A Cl atom (bonded to Si of the surface) of reacted BCl3 (split into BCl2 (on O) and Cl (on Si)) on amorphous SiO₂ with a surface fluorine density of 4.1 nm⁻² (areal coverage of 0.69 per square nanometer) was studied in PBEsol ΔSCF on r2SCAN+rVV10 geometries (remark: not checked against measurements; one small patch, and a learned potential made the glass; the surface is metastable, as it has a lower form; other products may be lower), where its core-level Cl 2p3/2 binding-energy shift (relative to Cl bonded to B in gaseous BCl3) equals -0.89 eV.
a two-atom system of uncharged P and Mn in free space (unrestricted formalism, lowest electronic state obtained) was studied in scalar-relativistic r2SCAN, where its net number of unpaired spins (1.1 Å apart) equals 2, its net number of unpaired spins (1.2 Å apart) equals 2, its net number of unpaired spins (1.3 Å apart) equals 4, its net number of unpaired spins (1.4 Å apart) equals 2, its net number of unpaired spins (1.5 Å apart) equals 4 and its net number of unpaired spins (1.6 Å apart) equals 4.
A Mo atom (in C10H24MoN3; bonded to 3 N, and to 2 Mo of the surface) of reacted Mo(NtBu)2(NMe2)2 (split into C10H24MoN3 (on Mo) and C2H6N (on Mo)) on clean Mo(110) surface (areal coverage of 0.65 per square nanometer) was studied in PBEsol ΔSCF on r2SCAN+rVV10 geometries (remark: its lab check passed, but had no case like this; other products may be lower; less sure for a transition metal in a compound), where its core-level Mo 3d5/2 binding energy (from the Fermi level, calibrated to one measured line) equals 228.24 eV and its core-level Mo 3d5/2 binding-energy shift (relative to the substrate's own line) equals 0.35 eV.
Within PBE0-D3(BJ)//ωB97X-D3(BJ), the gas-phase ion-pair formation e⁻ + SiMe(NMe2)3 → Si(NMe2)3⁺ + CH3⁻ + e⁻ (remark: not checked against measurements) is found to have a thermochemical threshold energy at 0 K of 8.83 eV.
a slab model of the orthorhombic Pca21 ZrO₂ (100) surface (free-standing, 6 cation layers) (polar axis [001], bare (1×2) slab, 1 Sr on Zr sites and 1 oxygen vacancy per 51 Å², dopants in the topmost cation layer) was studied in r2SCAN+rVV10 (remark: not checked against measurements), where its solution energy (taking up rock-salt SrO and giving off monoclinic ZrO2) equals -0.617 eV per Sr and its change on doping in the vacuum-level step (face near the dopants minus far face) equals -1.21 eV.
a rhombohedral-stacked WS₂ bilayer in the AbA BcB configuration (2 GPa out-of-plane compression, bottom-to-top site notation, anions capitalized) was studied in HSE06 on r2SCAN+rVV10 geometries (remark: not checked against measurements), where its calculated band gap equals 1.73 eV.
the gas-phase dissociative ionization e⁻ + Fe(CO)4(NCMe) → Fe(CO)3(NCMe)⁺ + CO + 2 e⁻ (NCMe: acetonitrile) was studied in ωB97M-V//ωB97X-D3(BJ) (remark: not checked against measurements; far from the other functionals; the double hybrid and the other functionals disagree; a ground state's spin is unsure), where its thermochemical threshold energy at 0 K equals 6.79 eV.
Within optB88-vdW//rev-vdW-DF2, CH₃C(CH)OH(ads) → CH₃C(CH)O(ads) + H(ads) on CoAl(110) with mixed Al/Co termination (remark: the same calculation in rev-vdW-DF2 missed its lab check) is found to have an activation barrier from the adsorbed reactant of 0.44 eV.
H-atom loss on electron ionization of gaseous BH₃ (products: BH₂⁺ + H + 2 e⁻) was studied in CCSD(T)//ωB97X-D3(BJ) (remark: not checked against measurements), where its thermochemical threshold energy at 0 K equals 12.69 eV.
Sc incorporated on the Ru sublattice (ScRu) in B2 AlRu was studied in RPBE (remark: not checked against measurements), where its relaxation volume equals 9.2 Å³, its slope of the formation energy with tensile biaxial strain in the (001) plane equals -118 meV/% and its slope of the formation energy with tensile strain under uniaxial stress along [100] equals -40 meV/%.
a regular Al-O bond near the interface of Al2O3 on GaN(0001) (1.6 Å into the amorphous Al2O3 from interface 1, the Ga face, (0001), of GaN against Al2O3, total charge 0, reaction: Al-O + H2O → Al-OH + H-O) was studied in HISS (remark: one path at one site in one model; the bonds that change differ from those named; not checked against measurements), where its reaction energy (final less initial state) equals 0.49 eV.
An O atom (in ClOS; bonded to S, and to Si of the surface) of reacted SOCl2 (split into ClOS (on Si) and Cl (on Ge)) on Si₀.₅Ge₀.₅(100)(2×1) surface with one hydrogen atom bonded to each end of every dimer (areal coverage of 0.82 per square nanometer) was studied in PBEsol ΔSCF on r2SCAN+rVV10 geometries (remark: not checked against measurements; one random arrangement of the alloy; other products may be lower), where its core-level O 1s binding-energy shift (relative to O bonded to S in gaseous SOCl2) equals -2.32 eV.